First-principles data

Calculations on Nb4CN2 in I-4m2 with PET-OMat-S (machine-learned potential) yield a bulk modulus of 249 GPa.
With DFT (PBEsol), we obtain for ordered Na0.5Li0.5Se in P6_3/mmc a formation energy of -0.81 eV per atom.